(100) monoclinic HfSc₅N₄ surface (space group C2/m) / r²SCAN / surface energy 1.2 J/m2
MgNiIn4Al4F30 (space group P-1) / r2SCAN+rVV10 / shear modulus 40 GPa / Young's modulus 91 GPa
alpha-hafnium nitride iodide / HSEsol / volume 24 Å³/atom
WMo (space group Cmme), (001) surface / r²SCAN (remark: on (001), next to Mo) / barrier to splitting adsorbed H2O in r2SCAN 0.30 eV / transition-state energy for splitting H2O in r2SCAN -0.32 eV / energy of H2O's fragments side by side in r2SCAN -2.29 eV
tetragonal Al₂Co₃Sc₃Te (space group P4/nmm) / PBEsol / energy of formation -0.6 eV/atom
trigonal ordered NaMo₃Se₁.₅S₁.₅ (space group P-3) / r2SCAN+rVV10 / volume 20 Å³/atom
cubic Ni₅Pa (space group F-43m) / r²SCAN / bulk modulus 194 GPa
(0001) hexagonal Al₃YC₃ surface (space group P6₃/mmc) / r²SCAN (remark: may be polar) / surface energy 1.9 J/m2
trigonal Re₂Zn₂PbTeO₁₄ (space group P-31c) / r2SCAN+rVV10 / density 6.36 g/cm³ / energy above competing phases 76 meV/atom / cohesive energy 4.71 eV/atom
monoclinic CdCaTeO₅ (space group C2) / r²SCAN / density 5.73 g/cm³ / energy above competing phases 23 meV/atom / cohesive energy 4.26 eV/atom
(120) orthorhombic Al₂MgSi₂O₈ surface (space group Cmce), another cut / r²SCAN / surface energy 2.5 J/m2
vacancy-ordered double perovskite cesium titanium iodide / r²SCAN / bulk modulus 10 GPa